Calculated properties

| Formula | Space group | System | Functional | Result |
|---|---|---|---|---|
| lead yttrium titanium oxide PbY4Ti3O14 | No. 166 | (10-14) facet | r2SCAN | surface energy γ 1.23 J m⁻² |
| AlC3NS2Cl5 | No. 2 | - | r2SCAN+rVV10 | formation energy per atom -0.62 eV per atom |